Computed values

Q: What does r²SCAN give for BaCo2S3 (Cmcm, #63)?
A: The highest magnetic moment on any atom is 2.01 μB, the magnetization is 0.00 T and the energy of the lowest non-ferromagnetic order relative to the ferromagnetic state is -83 meV per magnetic atom.

Q: What does GGA-PBE give for MnS3 (Pnnm, #58)?
A: The highest magnetic moment on any atom is 1.69 μB, the magnetization is 0.00 T, the absolute spin polarisation at the Fermi level is 0.0 % and the energy of the lowest non-ferromagnetic order relative to the ferromagnetic state is -62 meV per magnetic atom.